First-principles data

| crystal | system | functional | remark | result |
|---|---|---|---|---|
| single-layer MoS2 sheet with 11.5 sulfur atoms removed per square nanometer and 2 O put in place of each | reaction S(surface) + 2 H2O(g) → 2 O(surface) + H2S(g) + H2(g), 1.40 nm^2 surface supercell | r²SCAN+rVV10 | not checked against measurements; a rebuilt layer, which a real surface needn't reach | cumulative average reaction energy up to this coverage, starting from zero 2.20 eV; mean reaction energy between 8.6 nm⁻² and this coverage 1.55 eV |
| initially bare Mo(100), after adsorbing 15.2 N per nm² | reaction 1/2 N2(g) → N(surface), 0.79 nm² cell | RPBE//r²SCAN+rVV10 | r2SCAN+rVV10 missed its lab check; a rebuilt layer, which a real surface needn't reach; r2SCAN+rVV10's magnetism here may be an artefact | cumulative average reaction energy up to this coverage, starting from zero -0.97 eV; mean reaction energy between 10.1 nm⁻² and this coverage 0.16 eV |
| initially bare (100) surface of TiN after replacing 11.2 N per nm² with 2 O each | reaction N(surface) + 2 H2O(g) → 2 O(surface) + NH3(g) + 1/2 H2(g), 0.71 nm^2 surface supercell | r²SCAN+rVV10 | not checked against measurements; a rebuilt layer, which a real surface needn't reach | cumulative average reaction energy up to this coverage, starting from zero -2.36 eV; mean reaction energy between 8.4 nm⁻² and this coverage -2.36 eV |
| initially bare Al(110), after adsorbing 13.3 F per nm² | reaction HF(g) → F(surface) + 1/2 H2(g), 0.90 nm² cell | rev-vdW-DF2//r²SCAN+rVV10 | r2SCAN+rVV10 missed its lab check; a rebuilt layer, which a real surface needn't reach | cumulative average reaction energy up to this coverage, starting from zero -1.87 eV |